{"formula": "amorphous-phase InGaZnO4", "case": "In atom (bonded to 6 O; 3.56 Å from the defect) at an O vacancy (charge 0; the missing O was bonded to 1 In, 1 Ga and 2 Zn; nearest metals In at 1.7 Å, Ga at 1.7 Å, Zn at 2.4 Å, Zn at 2.8 Å and In at 3.6 Å)", "xc": "DFT-r2SCAN", "remark": "such values missed their lab check, which had only other elements; a learned potential made the glass", "¹¹⁵In quadrupolar coupling constant C_Q [MHz]": -138, "EFG asymmetry parameter η": 0.74}